According to DFT-r2SCAN, Sc6Se5 [C2/m, monoclinic] has a D_calc of 4.72 g/cm³, a ΔE vs. competing phases of 58 meV atom⁻¹, an atomization energy per atom of 4.96 eV/atom and a density of states at the Fermi level of 0.56 per eV per atom.

According to DFT-HSE06, Mg2ZrO4 [C2/m, monoclinic] (temperature: 300) has a lattice thermal conductivity along the most conductive direction at 300 K from the Boltzmann transport equation with HSE06 of 16.44 W/mK, a mean lattice contribution to the thermal conductivity at 300 K with all elements monoisotopic (Boltzmann equation, HSE06) of 13.21 W/mK, a 4ph share of the total scattering rate of heat-carrying phonons at 300 K (HSE06 phonon BTE) of 10.4 %, a MFP below which phonons contribute 50% of κ_lat at 300 K (HSE06, BTE) of 81.6 nm, a lattice contribution to the a-axis thermal conductivity at 300 K (HSE06 + BTE) of 9.22 W/mK and a phononic thermal conductivity κ_ph parallel to the crystallographic b axis at 300 K from the BTE at the HSE06 level of 16.44 W/mK.